DFT results

| compound | symmetry | functional | remark | formation enthalpy [eV/atom] |
|---|---|---|---|---|
| rhombohedral AuCuO2 | No. 166 | r2SCAN meta-GGA | - | -0.05 |
| Pb3ZrTi2O9 | Pm | GGA-PBE | - | -2.51 |
| monoclinic TiWV2O8 | No. 6 | DFT-LDA | doubtful: it includes the strain energy of another functional's geometry | -2.88 |
| Co2Ni2GeSi3 | Pm | GGA-PBEsol | doubtful: it includes the strain energy of another functional's geometry | -0.51 |
| trigonal Cd3SSeTe | No. 156 | DFT-LDA | - | -0.50 |
| rhombohedral RuBiO3 | No. 161 | optB86b-vdW | doubtful: it includes the strain energy of another functional's geometry | -1.15 |
| triclinic MoWS3O | No. 1 | r2SCAN meta-GGA | doubtful: the cells may differ in a second way, such as a distortion that only some of them made, so their differences needn't come from the stated change | -0.89 |
| HfSn | R-3m | MACE-MPA-0 (machine-learned potential) | - | -0.21 |